gaseous GeH3(CF3), name: (trifluoromethyl)germane by ωB97M-V//ωB97X-D3(BJ) -> E(cation//cation) − E(cation//neutral) -1.38 eV
gaseous Ru(C6H6)(C4H6), name: (benzene)(butadiene)ruthenium by ωB97M-V//ωB97X-D3(BJ) -> E(cation//cation) − E(cation//neutral) -0.59 eV
gaseous TeO2F2, name: difluorodioxotellurium by ωB97M-V//ωB97X-D3(BJ) -> E(cation//cation) − E(cation//neutral) -0.60 eV, energy of the optimised anion relative to the vertically formed anion -1.24 eV
gaseous CH2SiMe3, name: trimethylsilylmethyl radical by ωB97M-V//ωB97X-D3(BJ) -> ΔE_relax (cation, neutral geometry → rearranged cation geometry) -2.42 eV, energy of the optimised anion relative to the vertically formed anion -0.28 eV
gaseous Pt(CO)2(PH3), name: dicarbonyl(phosphine)platinum by ωB97M-V//ωB97X-D3(BJ) -> E(cation//cation) − E(cation//neutral) -0.87 eV, energy of the optimised anion relative to the vertically formed anion -0.14 eV
gaseous MoCl3(NCMe)2, name: bis(acetonitrile)trichloromolybdenum by ωB97M-V//ωB97X-D3(BJ) -> E(cation//cation) − E(cation//neutral) -0.58 eV, anion relaxation energy, E(relaxed) − E(at neutral geometry), for an anion in loosely bound fragments -1.05 eV
gaseous CCl2Br2, name: dibromodichloromethane by ωB97M-V//ωB97X-D3(BJ) (remark: the ion is at best metastable) -> ΔE_relax (cation, neutral geometry → rearranged cation geometry) -0.45 eV
gaseous Ru(O)H2, name: dihydridooxoruthenium by ωB97M-V//ωB97X-D3(BJ) -> ΔE_relax (cation, neutral geometry → rearranged cation geometry) -1.53 eV, energy of the optimised anion relative to the vertically formed anion -0.45 eV
gaseous TeMe2, name: dimethyltellurium by ωB97M-V//ωB97X-D3(BJ) -> E(cation//cation) − E(cation//neutral) -0.02 eV
gaseous InBr3(NHMe2), name: tribromo(dimethylamine)indium by ωB97M-V//ωB97X-D3(BJ) -> cation total energy change from the neutral's equilibrium geometry to its own (a weakly bound complex of fragments) -0.97 eV, energy of the optimised anion relative to the vertically formed anion -1.32 eV
gaseous GaClBr2, name: dibromochlorogallium by ωB97M-V//ωB97X-D3(BJ) -> E(cation//cation) − E(cation//neutral) -0.63 eV, energy of the optimised anion relative to the vertically formed anion -1.34 eV
gaseous AlHI2, name: hydridodiiodoaluminium by ωB97M-V//ωB97X-D3(BJ) -> E(cation//cation) − E(cation//neutral) -0.54 eV, energy of the optimised anion relative to the vertically formed anion -0.95 eV
gaseous IrCl2Br, name: bromodichloroiridium by ωB97M-V//ωB97X-D3(BJ) (remark: a ground state's spin is unsure) -> E(cation//cation) − E(cation//neutral) -0.10 eV, energy of the optimised anion relative to the vertically formed anion -0.29 eV
gaseous AuI2, name: gold diiodide by ωB97M-V//ωB97X-D3(BJ) (remark: a ground state's spin is unsure) -> E(cation//cation) − E(cation//neutral) -0.04 eV
gaseous BeI, name: beryllium monoiodide by ωB97M-V//ωB97X-D3(BJ) -> E(cation//cation) − E(cation//neutral) -0.09 eV, energy of the optimised anion relative to the vertically formed anion -0.22 eV
gaseous CF3CH=CF2, name: 1,1,3,3,3-pentafluoropropene by ωB97M-V//ωB97X-D3(BJ) -> E(cation//cation) − E(cation//neutral) -0.52 eV
gaseous Ni(CO)2(PF3), name: dicarbonyl(trifluorophosphine)nickel by ωB97M-V//ωB97X-D3(BJ) -> E(cation//cation) − E(cation//neutral) -0.72 eV, energy of the optimised anion relative to the vertically formed anion -0.25 eV
gaseous VCp2, name: bis(cyclopentadienyl)vanadium by ωB97M-V//ωB97X-D3(BJ) -> E(cation//cation) − E(cation//neutral) -0.06 eV
gaseous Si(NSi2H6), name: (disilylamido)silicon by ωB97M-V//ωB97X-D3(BJ) -> E(cation//cation) − E(cation//neutral) -0.40 eV, energy of the optimised anion relative to the vertically formed anion -0.28 eV
gaseous PtOCl, name: chlorooxoplatinum by ωB97M-V//ωB97X-D3(BJ) (remark: a ground state's spin is unsure; spin-contaminated) -> E(cation//cation) − E(cation//neutral) -0.14 eV, energy of the optimised anion relative to the vertically formed anion -0.56 eV
gaseous Ta(NEtMe)2, name: bis(ethylmethylamido)tantalum by ωB97M-V//ωB97X-D3(BJ) (remark: a ground state's spin is unsure) -> ΔE_relax (cation, neutral geometry → rearranged cation geometry) -0.27 eV
gaseous P(SH)3, name: tris(sulfanyl)phosphine by ωB97M-V//ωB97X-D3(BJ) -> E(cation//cation) − E(cation//neutral) -0.36 eV
gaseous AlH2(OMe), name: dihydrido(methoxo)aluminium by ωB97M-V//ωB97X-D3(BJ) -> E(cation//cation) − E(cation//neutral) -0.67 eV
gaseous InBrI, name: bromoiodoindium by ωB97M-V//ωB97X-D3(BJ) -> E(cation//cation) − E(cation//neutral) -0.88 eV, energy of the optimised anion relative to the vertically formed anion -0.64 eV
gaseous AlH3(PH3), name: trihydrido(phosphine)aluminium by ωB97M-V//ωB97X-D3(BJ) -> E(cation//cation) − E(cation//neutral) -1.15 eV
gaseous SiF(OMe)3, name: fluorotrimethoxysilane by ωB97M-V//ωB97X-D3(BJ) -> E(cation//cation) − E(cation//neutral) -0.83 eV
gaseous IrH2, name: iridium dihydride by ωB97M-V//ωB97X-D3(BJ) -> E(cation//cation) − E(cation//neutral) -0.18 eV
gaseous InHF2, name: difluorohydridoindium by ωB97M-V//ωB97X-D3(BJ) -> ΔE_relax (cation, neutral geometry → rearranged cation geometry) -3.92 eV, energy of the optimised anion relative to the vertically formed anion -1.31 eV
gaseous RuCl2(CO)2, name: dicarbonyldichlororuthenium by ωB97M-V//ωB97X-D3(BJ) (remark: a ground state's spin is unsure) -> E(cation//cation) − E(cation//neutral) -0.30 eV
gaseous OsF6, name: osmium hexafluoride by ωB97M-V//ωB97X-D3(BJ) -> E(cation//cation) − E(cation//neutral) -0.29 eV, energy of the optimised anion relative to the vertically formed anion -0.33 eV
gaseous InCl2(NMe2), name: dichloro(dimethylamido)indium by ωB97M-V//ωB97X-D3(BJ) -> E(cation//cation) − E(cation//neutral) -0.48 eV, energy of the optimised anion relative to the vertically formed anion -1.42 eV
gaseous ZnCl(NEtMe), name: chloro(ethylmethylamido)zinc by ωB97M-V//ωB97X-D3(BJ) -> E(cation//cation) − E(cation//neutral) -0.17 eV